Calculated properties

Compound & Symmetry & System & Theory & Remark & Result \\
\hline
m-ZrO$_2$ & - & Nb$_{Zr}$–Hf$_{Zr}$ complex, charge -1, spin 1, about C1 symmetry, nucleus: O with 3 Zr at 2.15 to 2.23 Å and 1 Nb at 2.28 Å, 2.28 Å from the atom with the most spin & HSE06 & - & isotropic ¹⁷O hyperfine coupling a 0.68 MHz; axial ¹⁷O hyperfine coupling b (A∥ = a + 2b) 1.47 MHz; quadrupole coupling eQVzz/h of ¹⁷O 0.42 MHz; field-gradient asymmetry η 0.73; net spin on the atom (in its Voronoi cell) 0.045 electrons; net p spin on the atom (in its PAW sphere) 0.008 electrons \\
an O vacancy near the interface of amorphous SiO2 on β-Ga2O3(010) & - & 1.5 Å into the amorphous SiO2 from interface 1, at a site bonded to 2 Si & TASK & one site in one model; a metastable level in HSE06; includes a wider rearrangement of the stack; the same calculation in HSE06 missed its lab check & transition level above valence band of β-Ga2O3 (+2/+1) 2.27 eV \\
Ge–Si bond oxidation in GeH(OH)$_2$-SiH$_3$ (SiGe cluster model) by aqueous H$_2$O$_2$ & - & 3 further explicit waters, etchant at 1 mol/L, a second alternative to the lowest path found, multistep oxidation & r2SCAN-D4/SMD//B3LYP-D4 & this method missed its lab check; rough, as a constrained structure stands in for a saddle; ωB97M-V's barriers for Ge and SiGe are far above those from measured etch rates & Gibbs energy barrier at 25 °C (largest rise from the reactants or any minimum reached first) 71.3 kJ/mol \\
gas-phase dissociation Co(CO)2(NO)(thf)⁺ → Co(CO)(NO)(thf) + CO⁺ & - & thf: tetrahydrofuran & ωB97M-V//ωB97X-D3(BJ) & not checked against measurements; spin-contaminated & dissociation energy at 0 K 8.77 eV \\
chd adsorbed on Ir(111) precovered with 1.9 (MeCp) per nm² & - & 1.61 nm² cell, chd: 1,3-cyclohexadiene & RPBE//rev-vdW-DF2 & the same calculation in rev-vdW-DF2 missed its lab check on clean surfaces & adsorption energy (negative if bound) -0.10 eV \\
BH$_2$* on Rh(211) at an acac precoverage of 1.7 nm⁻² & - & 1.78 nm² cell, acac: acetylacetonate & rev-vdW-DF2 & this method missed its lab check on clean surfaces; an adsorbed state may be short-lived; the clean surface's cell may differ in width & change in adsorption energy from the clean surface (positive if weaker) 0.05 eV \\
cubic GaP & - & H$_{i}$–Vac$_{P}$ complex, charge -1, spin 1/2, about Cs symmetry, nucleus: Ga with 4 P at 2.35 to 2.37 Å, 3.97 Å from the atom with the most spin & r2SCAN on HSE06 geometries & - & net spin on the atom (in its Voronoi cell) 0.029 electrons \\
amorphous Ga-Zn oxide (Ga:Zn = 1:2) & - & O atom (bonded to 1 Ga and 3 Zn; 3.43 Å from the defect) at interstitial H (charge -1; as H on metal; nearest metals Zn at 1.6 Å, Ga at 2.9 Å, Zn at 3.0 Å, Zn at 3.2 Å and Ga at 3.4 Å) & LAK on r2SCAN geometries & such values missed their lab check; a learned potential made the glass; usually not the lowest form at this charge & quadrupole coupling C_Q of ¹⁷O 2.64 MHz \\
quartz (SiO$_2$) & P3$_2$21, #154 & F$_{O}$–C$_{Si}$ complex, M$_{tot}$ = 0 μ_B at q = +1, M$_{tot}$ = 1 μ_B at q = 0, metastable state at q = 0 & HISS & - & mass-weighted displacement ΔQ between the charge states (+1/0) 2.63 amu^½ Å; largest displacement of an atom between the charge states (+1/0) 0.19 Å \\
3R-MoS$_2$ & - & B$_{i}$ defect & r2SCAN+rVV10 with HSE06 band edges & a lower state may be missing; a charge may not be stable & transition level above valence band (-1/-2) 1.27 eV; transition level below conduction band (-1/-2) 0.16 eV \\
a-HfO$_2$ (6.7 OH/nm²) & - & surface Hf atom (bonded to 6 O, and to I of the adsorbate; 3.2 Å below the adsorbate-free surface's top heavy atom) beside reacted SiI4 (split into I3Si (on O) and I (on Hf)), θ = 0.84 nm⁻² & r2SCAN ΔSCF on r2SCAN+rVV10 geometries & its lab check passed, but had no case like this; one small patch, and a learned potential made the glass; its calibration, in a metal, may not carry over; other products may be lower; less sure for a transition metal in a compound & core-level Hf 4f7/2 binding energy (from the vacuum level of the adsorbate-free surface, calibrated to one measured line) 20.84 eV \\
tetragonal GeO$_2$ & - & Vac$_{O}$–Si$_{Ge}$ complex, charge +1, spin 1/2, about C2v symmetry, nucleus: O with 3 Ge at 1.88 to 1.90 Å, 1.9 Å from the atom with the most spin, mean of 4 alike & HSE06 & this charge is never the stable one & isotropic ¹⁷O hyperfine coupling a -47.9 MHz; axial ¹⁷O hyperfine coupling b (A∥ = a + 2b) -5.21 MHz; quadrupole coupling eQVzz/h of ¹⁷O 8.03 MHz; field-gradient asymmetry η 0.22; net spin on the atom (in its Voronoi cell) 0.040 electrons; net s spin on the atom (in its PAW sphere) 0.005 electrons \\